First-principles data

Pd2Al3 (space group P-3m1), isolated 3 nm thick (10-10) slab, 25 atomic layers, both faces Al-terminated by RPBE on rescaled r²SCAN geometries -> electronic density of states at the Fermi energy, N(EF) 0.251 states/(eV atom)
titanium trialuminide (space group I4/mmm), random substitution of aluminum by chlorine, D022 structure, 6.2 per 100 lattice sites, or 8% of the Al sites by r²SCAN on PBEsol geometries -> electronic density of states at the Fermi energy, N(EF) 0.40 states/(eV atom)
platinum (space group Fm-3m), isolated 0.68 nm thick (111) slab, 3 atomic layers, with 7.5 H atoms/nm² adsorbed in an ordered layer on the top face by PBEsol + non-self-consistent spin-orbit coupling -> N(EF) per atom of the conductor 1.55 states/(eV atom)
cobalt (space group P6_3/mmc), freestanding 1.19-nm-diameter nanowire oriented along the [10-10] direction, 46 atoms per repeat by PBEsol (remark: a lower magnetic state may have been missed) -> electronic density of states at the Fermi energy, N(EF) 0.840 states/(eV atom)
Os2Al3 (space group I4/mmm), isolated 2.12 nm thick (001) slab, 15 atomic layers, both faces Al-terminated and cut 1.26 Å above the next Os layer by r2SCAN -> electronic density of states at the Fermi energy, N(EF) 0.248 states/(eV atom)
Ir (space group Fm-3m), free-standing 2.04 nm diameter [100] nanowire, 88 atoms per repeat by PBEsol on rescaled r²SCAN geometries -> electronic density of states at the Fermi energy, N(EF) 1.12 states/(eV atom)
molybdenum phosphide (space group P-6m2), isolated 3.02 nm thick (0001) slab, 19 atomic layers, both faces Mo-terminated, with 5.5 F atoms/nm² adsorbed in an ordered layer on the top face by PBEsol on rescaled r²SCAN geometries -> N(EF) per atom of the conductor 0.572 states/(eV atom)
ruthenium (space group P6_3/mmc), random substitution of ruthenium by platinum, 3.1 per 100 lattice sites by PBEsol -> electronic density of states at the Fermi energy, N(EF) 0.90 states/(eV atom)
Al (space group Fm-3m), randomly placed Pt atoms on Al sites, 12.0 per 100 lattice sites by PBEsol -> electronic density of states at the Fermi energy, N(EF) 0.36 states/(eV atom)
Al3Ir (space group P6_3/mmc), freestanding 0.43-nm-diameter nanowire oriented along the [2-1-10] direction, 4 atoms per repeat, as Al3Ir by PBEsol on rescaled r²SCAN geometries (remark: run without spin, though it may be magnetic) -> electronic density of states at the Fermi energy, N(EF) 0.760 states/(eV atom)
Mo (space group Im-3m), randomly placed W atoms on Mo sites, 25.0 per 100 lattice sites by PBEsol -> electronic density of states at the Fermi energy, N(EF) 0.53 states/(eV atom)
tungsten disilicide (space group I4/mmm), isolated 1.14 nm thick (110) slab, 5 atomic layers, with 5.6 O atoms/nm² adsorbed in an ordered layer on the top face by RPBE on rescaled r²SCAN geometries -> N(EF) per atom of the conductor 0.533 states/(eV atom)
amorphous Ru65Mo35 (a-Ru65Mo35), melt-quenched by r²SCAN on PBEsol geometries (remark: a learned potential made the glass) -> D(EF) 0.86 states/(eV atom)
TiSi (space group Pnma), free-standing 2.93 nm thick (100) film, 36 atomic layers, both faces Ti-terminated and cut 0.86 Å above the next Si layer by PBEsol on rescaled r²SCAN geometries -> electronic density of states at the Fermi energy, N(EF) 0.353 states/(eV atom)
TaAs (space group I41md), free-standing 1.17 nm thick (001) film, 8 atomic layers, unlike faces with the top one Ta-terminated, with 8.4 H atoms/nm² adsorbed in an ordered layer on the top face by RPBE on rescaled r²SCAN geometries -> N(EF) per atom of the conductor 0.483 states/(eV atom)
nickel monosilicide (space group Pnma), random substitution of nickel by titanium, 3.1 per 100 lattice sites, or 6% of the Ni sites by LDA on PBEsol geometries -> electronic density of states at the Fermi energy, N(EF) 0.35 states/(eV atom)
CoSi2 (space group Fm-3m), randomly placed Ni atoms on Co sites, 25.1 per 100 lattice sites, or 75% of the Co sites by r²SCAN on PBEsol geometries -> electronic density of states at the Fermi energy, N(EF) 0.17 states/(eV atom)
CuAl2 (space group I4/mcm), free-standing 3.11 nm thick (110) film, 29 atomic layers, both faces Al-terminated and cut 1.35 Å above the next Al layer, with 4.9 F atoms/nm² adsorbed in an ordered layer on the top face by PBEsol on rescaled r²SCAN geometries -> N(EF) per atom of the conductor 0.318 states/(eV atom)
amorphous Ru35Nb65 (a-Ru35Nb65), melt-quenched by PBEsol (remark: not fully relaxed; a learned potential made the glass) -> D(EF) 0.96 states/(eV atom)
Ru2Al3 (space group I4/mmm), freestanding 0.77-nm-diameter nanowire oriented along the [110] direction, 15 atoms per repeat, as Al9Ru6 by PBEsol on rescaled r²SCAN geometries -> electronic density of states at the Fermi energy, N(EF) 0.473 states/(eV atom)
Al2Ti (space group Cmmm), antisite disorder, long-range order parameter 0.74, where 1 is ordered and 0 random, begun with parallel moments by PBEsol (remark: relaxed without spin) -> electronic density of states at the Fermi energy, N(EF) 0.61 states/(eV atom), energy per atom relative to the perfect crystal 0.104 eV per atom